We ran r2SCAN on Nb1 Tc1 Zr1 in I4mm and found that its atomic volume is 18 Å3/atom.

When Nd2 O4 in C2/m is calculated with r2SCAN, the atomic volume is 15 Å3/atom.